DFT results

Q: What does DD-r²SCAN give for S_O in corundum (Al₂O₃) (spin magnetic moments of 1 and 0 μB in charge states +1 and 0, respectively) (remark: one charge is never the lowest (negative U))?
A: The generalised configuration coordinate offset ΔQ between the +1 and 0 charge states is 1.35 amu^½ Å and the largest single-atom relaxation between charge states +1 and 0 is 0.14 angstrom.

Q: What does RPBE//rev-vdW-DF2 give for C2H6 adsorbed on Rh(211) (remark: the same calculation in rev-vdW-DF2 missed its lab check)?
A: The E_ads (negative if bound) is 0.17 eV and the formation energy (reference species: CH₄(g), H₂(g)) is 1.00 eV.

Task: estimate the LAK + defect scattering theory result for Ca_Nb in cubic Nb (space group Im-3m, #229).
Answer: residual resistivity increase per at.% of defects, dilute limit 5.84 μΩ cm per at.%

Task: estimate the r²SCAN on r²SCAN+rVV10 geometries result for the reaction Si-N + H2O → Si-OH + H-N of one molecule with one Si-N bond in Hf₂Si₂O₅N₂ (amorphous) (at one 1.69 Å bond picked as typical, with the attacked Si bonded to 3 O and 1 N, and the leaving N to 2 Si and 1 Hf at angles of 121° and 139° to the bond) (remark: not checked against measurements; a learned potential made the glass; other bonds change too; the search is unsure in glasses with a metal).
Answer: E(pre-reaction complex) − E(empty glass) − E(free molecule) -0.07 eV